matlockite-type calcium hydride bromide by HSE06@PBE → calculated smallest direct gap 5.316 eV